CoNiC2O6 (R-3)
functional: PET-OMat-S (machine-learned potential)
mean atomic volume: 9.5 Å³ per atom

Mg2ScGa3O8 (Cm), +1.5% biaxial strain in the (001) plane
functional: PBE
total energy per atom referenced to zero strain: 3.044 meV/atom
⟨σ_∥⟩ (tension positive): 2.934 GPa

PdSnSb2 (R3m)
functional: WC
remark: doubtful: it includes the strain energy of another functional's geometry
ΔE_f: -0.01 eV per atom

high-temperature clinoenstatite (MgSiO3)
functional: PBE+D3(BJ)
theoretical electronic band gap: 4.53 eV
lab value: MgSiO3 (enstatite, Pbca): band gap 8.8 eV (300 K, normal-incidence specular reflectance)